Simulation summary

Within r²SCAN, CuTa2O6 in P42/mnm, No. 136 is found to have a density of 8.47 g cm⁻³, a decomposition energy (negative if stable) of 43 meV/atom and an E_coh of 6.63 eV atom⁻¹. Sc4AgCd3 in P4/mmm, No. 123 was studied in r²SCAN, where its density equals 6.08 g cm⁻³, its decomposition energy (negative if stable) equals 2 meV/atom, its E_coh equals 3.08 eV atom⁻¹ and its total DOS at the Fermi energy equals 0.79 per eV per atom. Within r²SCAN, Th2PbC in P63/mmc is found to have a density of 11.06 g cm⁻³, a decomposition energy (negative if stable) of 16 meV/atom, an E_coh of 6.07 eV atom⁻¹ and a total DOS at the Fermi energy of 0.53 per eV per atom. Within r2SCAN+U, Na2WO4 in Fd-3m, No. 227 is found to have a density of 5.19 g cm⁻³ and a decomposition energy (negative if stable) of -71 meV/atom.